ordered In<sub>0.75</sub>Ga<sub>0.25</sub>N in No. 8, (001) surface plane, outermost layer a half-occupied layer of In, subsurface N, from the bulk band edges
functional: r2SCAN meta-GGA
electron affinity: 4.70 eV

MgSi16O32 in P2/m, (110) surface, ending in Si (out of Si2O3) over SiO3 (out of Si2O3) and O, from the bulk band edges
functional: r2SCAN meta-GGA
electron affinity: 2.17 eV

cubic Ca<sub>3</sub>AsN, (110) surface plane, outermost layer a half-occupied layer of Ca, subsurface CaAsN, from the bulk band edges
functional: r2SCAN meta-GGA
remark: The ionisation energy lies outside the usual range, so it may be wrong
electron affinity: 0.65 eV

HfSnO<sub>4</sub> in No. 65, (100) surface plane, outermost layer O, subsurface HfSnO<sub>2</sub>, from the bulk band edges
functional: r2SCAN meta-GGA
electron affinity: 4.78 eV

Sr<sub>2</sub>InTaO<sub>6</sub> in No. 12, (11-1) surface plane, outermost layer Sr<sub>2</sub>O<sub>2</sub>, subsurface O, from the bulk band edges
functional: HSE06 hybrid DFT
electron affinity: -0.48 eV

InSiO<sub>3</sub> in No. 162, (10-11) surface plane, outermost layer O, subsurface O and In, from the bulk band edges
functional: r2SCAN meta-GGA
electron affinity: 3.51 eV

orthorhombic perovskite barium plutonate, (100) surface plane, outermost layer 2 O, subsurface BaO, from the bulk band edges
functional: HSE06 hybrid DFT
electron affinity: 2.56 eV

Ag2S in Cmcm, (102) surface, ending in Ag2S over Ag2S, from the bulk band edges
functional: HSE06 hybrid DFT
electron affinity: 4.04 eV
expt.: Ag2S (P21/c): electron affinity 3.66 eV